DFT results

At the r2SCAN level, PdCu6Au [#187] shows a plasma frequency of 6.75 eV, a rms Fermi velocity of 8.95 ×10⁵ m/s, a resistivity times mean free path of 10.1 ×10⁻¹⁶ Ω m², a lowest plasma frequency of 6.34 eV, a highest plasma frequency of 7.49 eV and a resistivity times mean free path along best axis of 8.56 ×10⁻¹⁶ Ω m².
At the r²SCAN+U level, Ni4O(PO4)2 [#14] shows a theoretical band gap of 3.1 eV.
At the r²SCAN+rVV10 level, RbHgICl2 [Pmmn] shows a volume of 32 Å³/atom.
At the r2SCAN level, YCu2Zn10 [#69] shows a plasma frequency of 5.38 eV, a rms Fermi velocity of 7.27 ×10⁵ m/s, a resistivity times mean free path of 13.4 ×10⁻¹⁶ Ω m², a lowest plasma frequency of 4.88 eV, a highest plasma frequency of 6.04 eV and a resistivity times mean free path along best axis of 11.5 ×10⁻¹⁶ Ω m².
According to r2SCAN, SrCa6Ag2 [#12] has a unscreened plasma energy of free electrons of 3.33 eV, a least unscreened plasma energy over polarisations of 3.04 eV, a lowest plasmon of 3.92 eV, a width of clear window above plasmon of 0.00 eV, a plasmonic quality −ε1/ε2 at 633 nm of 1.9 and a sunlight absorbed by an opaque piece of 25 %.
According to r²SCAN+rVV10, PmSeCl [P21/m] has an electron mass (at 19° from [10−1]) of 0.96 m_e, an electron mass (along b) of 1.3 m_e and an electron mass (at 4° from [101]) of 1.6 m_e.
According to r2SCAN, In2Al [#15] has an electrons per atom (filled shells, In 5s) of 1.3, a band centre from the Fermi level (filled shells, In 5s) of -4.53 eV, an electrons per atom (filled shells, In 5p) of 1.7, a band centre from the Fermi level (filled shells, In 5p) of -3.64 eV, an electrons per atom (filled shells, Al 3p) of 2.1 and a band centre from the Fermi level (filled shells, Al 3p) of -4.14 eV.
At the r2SCAN level, Y4RhIr2 [#166] shows a width of hyperbolic range of 0.00 eV and a mean interband ε2 from 800 to 2500 nm of 31.
At the r²SCAN+rVV10 level, C10H17NO5S [#5] shows an electron mass (along b) of 2.1 m_e and an electron mass (along c) of 2.5 m_e.
According to r2SCAN, BaPd2SnS4 [#5] has an electrons per atom (filled shells, Ba 5p) of 6.0, a band centre from the valence band top (filled shells, Ba 5p) of -12.63 eV, an electrons per atom (filled shells, Pd 4d) of 9.0, a band centre from the valence band top (filled shells, Pd 4d) of -2.58 eV, an electrons per atom (filled shells, Sn 5s) of 1.3 and a band centre from the valence band top (filled shells, Sn 5s) of -7.86 eV.
At the r2SCAN level, Pd6PtZn2 [#136] shows an electrons per atom (filled shells, Pd 4d) of 9.4, a band centre from the Fermi level (filled shells, Pd 4d) of -2.61 eV, an electrons per atom (filled shells, Pt 5d) of 9.2, a band centre from the Fermi level (filled shells, Pt 5d) of -2.88 eV, an electrons per atom (filled shells, Zn 3d) of 10 and a band centre from the Fermi level (filled shells, Zn 3d) of -6.96 eV.
At the r2SCAN level, ZrPd3In2 [P4/mmm] shows an interband ε2 (3 eV) of 11 and an interband ε2 (5 eV) of 12.
According to r²SCAN+rVV10, Ba2SrTe3 [#164] has a mean electron mass of 0.38 m_e.
According to HSE06, C14H18N2O4S [#2] has a theoretical least direct gap of 4.05 eV and a theoretical band gap with spin-orbit coupling of 3.99 eV.
At the r2SCAN level, Na3Y3PdO8 [R-3m] shows a nearest neighbours (Pd–O) of 2.07 Å, a nearest neighbours (Y–O) of 2.24 Å and a nearest neighbours (Na–O) of 2.45 Å.
At the r2SCAN level, La10Ge4N3 [#139] shows a mean Bader basin volume (La) of 24.3 Å³, a mean Bader basin volume (Ge) of 40.2 Å³ and a mean Bader basin volume (N) of 14.1 Å³.